{"compound": "TiTaW2", "space_group": "#164", "system": "+2% uniaxial strain along [11-20], other dimensions held", "method": "DFT-PBEsol", "mean distance to the nearest neighbour [Å]": 2.709, "shortest distance from Ta to its first shell of neighbours [Å]": 2.703, "longest distance from Ta to its first shell of neighbours [Å]": 3.208}
{"compound": "GeBi3SbTe7", "space_group": "P3m1", "system": "-2.25% biaxial strain in the (0001) plane, other dimensions held", "method": "rVV10", "mean distance to the nearest neighbour [Å]": 3.077, "shortest distance from Ge to its first shell of neighbours [Å]": 3.020, "longest distance from Ge to its first shell of neighbours [Å]": 3.029}
{"compound": "LuAlO3", "space_group": "#8", "system": "on the lattice of InAlO3", "method": "DFT-PBE", "mean distance to the nearest neighbour [Å]": 1.924, "mean distance from the Lu site to its first shell of neighbours [Å]": 2.185}
{"compound": "ordered Sn0.25Ge0.75Se", "system": "2D sheet, -1.6% biaxial strain in its plane", "method": "DFT-PBE", "mean distance to the nearest neighbour [Å]": 2.584, "height between the outermost atoms [Å]": 2.817, "shortest distance from Se to its first shell of neighbours [Å]": 2.534, "longest distance from Se to its first shell of neighbours [Å]": 3.012}
{"compound": "CoNiAl", "space_group": "#156", "system": "-2.25% biaxial strain in the (10-10) plane, other dimensions held", "method": "DFT-PBEsol", "mean distance to the nearest neighbour [Å]": 2.399, "shortest distance from Co to its first shell of neighbours [Å]": 2.394, "longest distance from Co to its first shell of neighbours [Å]": 2.585}
{"compound": "AgCu2Al3", "space_group": "P4/mmm", "system": "on the lattice of CoCu2Al3", "method": "DFT-PBEsol", "mean distance to the nearest neighbour [Å]": 2.494, "mean distance from the Ag site to its 8 nearest neighbours [Å]": 2.634}
{"compound": "ferroelectric LiNbO3", "system": "-3% uniaxial strain along [1-100], other dimensions held", "method": "DFT (r2SCAN)", "mean distance to the nearest neighbour [Å]": 1.896, "shortest distance from O to its first shell of neighbours [Å]": 1.865, "longest distance from O to its first shell of neighbours [Å]": 2.251}
{"compound": "ordered Ta0.6Nb0.4C", "space_group": "#12", "system": "+2.4% biaxial strain in the (001) plane, other dimensions held", "method": "DFT-PBE", "mean distance to the nearest neighbour [Å]": 2.243, "shortest distance from C to its first shell of neighbours [Å]": 2.231, "longest distance from C to its first shell of neighbours [Å]": 2.317}
{"compound": "WMo2", "space_group": "#69", "system": "+2.4% shear strain between [100] and [001]", "method": "DFT-PBEsol", "mean distance to the nearest neighbour [Å]": 2.684, "shortest distance from W to its first shell of neighbours [Å]": 2.692, "longest distance from W to its first shell of neighbours [Å]": 2.752}
{"compound": "NiTe", "space_group": "#194", "system": "on the lattice of PdTe", "method": "DFT-PBEsol", "mean distance to the nearest neighbour [Å]": 2.781, "mean distance from the Ni site to its 8 nearest neighbours [Å]": 2.787}
{"compound": "ScNb3Al12", "space_group": "#99", "system": "on the lattice of ScHf3Al12", "method": "DFT-PBE", "mean distance to the nearest neighbour [Å]": 2.836, "mean distance from the Nb site to its 12 nearest neighbours [Å]": 2.896}
{"compound": "ScGaAl2O6", "space_group": "R3", "system": "+4.5% biaxial strain in the (0001) plane, other dimensions held", "method": "DFT-PBE", "mean distance to the nearest neighbour [Å]": 1.981, "shortest distance from Ga to its first shell of neighbours [Å]": 1.994, "longest distance from Ga to its first shell of neighbours [Å]": 2.258}
{"compound": "ScGe2TaO8", "space_group": "#82", "system": "on the lattice of ScZr2TaO8", "method": "DFT-PBE", "mean distance to the nearest neighbour [Å]": 1.906, "mean distance from the Ge site to its first shell of neighbours [Å]": 2.175}
{"compound": "ordered Zr0.5Hf0.5Si2", "space_group": "#12", "system": "on the lattice of ZrTiSi4", "method": "DFT (r2SCAN)", "mean distance to the nearest neighbour [Å]": 2.525, "mean distance from the Hf site to its 10 nearest neighbours [Å]": 2.738}
{"compound": "Co2RuSi", "space_group": "#225", "system": "on the lattice of Co2FeSi", "method": "DFT-PBEsol", "mean distance to the nearest neighbour [Å]": 2.404, "mean distance from the Ru site to its 8 nearest neighbours [Å]": 2.404}
{"compound": "SiO2", "space_group": "I41/amd", "system": "-2.4% uniaxial strain along [100], other dimensions held", "method": "DFT-PBE", "mean distance to the nearest neighbour [Å]": 1.761, "shortest distance from Si to its first shell of neighbours [Å]": 1.759, "longest distance from Si to its first shell of neighbours [Å]": 1.797}
{"compound": "SnGeSi2O8", "space_group": "Immm", "system": "on the lattice of TiGeSi2O8", "method": "DFT (r2SCAN)", "mean distance to the nearest neighbour [Å]": 1.799, "mean distance from the Sn site to its 6 nearest neighbours [Å]": 1.977}
{"compound": "In3Al3P2As4", "space_group": "Cm", "system": "+1.6% biaxial strain in the (010) plane, other dimensions held", "method": "DFT-PBEsol", "mean distance to the nearest neighbour [Å]": 2.501, "shortest distance from As to its first shell of neighbours [Å]": 2.476, "longest distance from As to its first shell of neighbours [Å]": 2.658}
{"compound": "ordered Hf0.75Ti0.25O2", "space_group": "#38", "system": "on the lattice of Hf3ZrO8", "method": "DFT (r2SCAN)", "mean distance to the nearest neighbour [Å]": 2.005, "mean distance from the Ti site to its 4 nearest neighbours [Å]": 1.970}
{"compound": "ordered AlP0.25As0.75", "space_group": "#8", "system": "on the lattice of Ga4PAs3", "method": "DFT (r2SCAN)", "mean distance to the nearest neighbour [Å]": 2.410, "mean distance from the Al site to its 4 nearest neighbours [Å]": 2.430}
{"compound": "Hf3Zr2TiN6", "space_group": "#12", "system": "+3.6% uniaxial strain along [001], other dimensions held", "method": "DFT (r2SCAN)", "mean distance to the nearest neighbour [Å]": 2.236, "shortest distance from Hf to its first shell of neighbours [Å]": 2.213, "longest distance from Hf to its first shell of neighbours [Å]": 2.344}
{"compound": "Rb2PdBr4", "space_group": "#123", "system": "on the lattice of K2PdBr4", "method": "DFT-PBEsol", "mean distance to the nearest neighbour [Å]": 2.700, "mean distance from the Rb site to its 8 nearest neighbours [Å]": 3.374}
{"compound": "CdZnSn2O6", "space_group": "R3", "system": "+1.5% shear strain between [11-20] and [0001]", "method": "DFT-PBE", "mean distance to the nearest neighbour [Å]": 2.086, "shortest distance from O to its first shell of neighbours [Å]": 2.060, "longest distance from O to its first shell of neighbours [Å]": 2.403}
{"compound": "PbS", "system": "2D sheet", "method": "DFT-PBE", "mean distance to the nearest neighbour [Å]": 2.692, "height between the outermost atoms [Å]": 2.812, "lattice constant a [Å]": 4.246, "mean distance from the Pb site to its 3 nearest neighbours [Å]": 2.900}
{"compound": "InAlPSb", "space_group": "#156", "system": "on the lattice of InGaPSb", "method": "DFT-PBE", "mean distance to the nearest neighbour [Å]": 2.552, "mean distance from the Al site to its 4 nearest neighbours [Å]": 2.541}
{"compound": "B2NAs", "space_group": "#187", "system": "on the lattice of B2NP", "method": "rev-vdW-DF2", "mean distance to the nearest neighbour [Å]": 1.688, "mean distance from the As site to its 3 nearest neighbours [Å]": 1.688}
{"compound": "MnCoB8", "space_group": "#10", "system": "+3% biaxial strain in the (001) plane, other dimensions held", "method": "DFT-PBE", "mean distance to the nearest neighbour [Å]": 1.791, "shortest distance from Mn to its first shell of neighbours [Å]": 2.038, "longest distance from Mn to its first shell of neighbours [Å]": 2.330}
{"compound": "PdSn4", "space_group": "Ccce", "system": "-1.5% uniaxial strain along [001], other dimensions held", "method": "DFT (r2SCAN)", "mean distance to the nearest neighbour [Å]": 2.795, "shortest distance from Sn to its first shell of neighbours [Å]": 2.795, "longest distance from Sn to its first shell of neighbours [Å]": 2.800}
{"compound": "Sr3SO6", "system": "2D sheet", "method": "DFT-PBEsol", "mean distance to the nearest neighbour [Å]": 1.883, "height between the outermost atoms [Å]": 6.096, "lattice constant a [Å]": 6.111, "lattice constant b [Å]": 7.234, "mean distance from the Sr site to its first shell of neighbours [Å]": 2.466}
{"compound": "anatase-type ZrO2", "system": "+3% biaxial strain in the (001) plane, other dimensions held", "method": "DFT-PBEsol", "mean distance to the nearest neighbour [Å]": 2.123, "shortest distance from O to its first shell of neighbours [Å]": 2.123, "longest distance from O to its first shell of neighbours [Å]": 2.152}
{"compound": "MnTe", "space_group": "#63", "system": "+4.5% biaxial strain in the (001) plane, other dimensions held", "method": "DFT-PBEsol", "mean distance to the nearest neighbour [Å]": 2.831, "shortest distance from Te to its first shell of neighbours [Å]": 2.831, "longest distance from Te to its first shell of neighbours [Å]": 2.956}
{"compound": "TiO2", "space_group": "#29", "system": "on the lattice of HfO2", "method": "DFT-PBE", "mean distance to the nearest neighbour [Å]": 1.875, "mean distance from the Ti site to its 7 nearest neighbours [Å]": 2.158}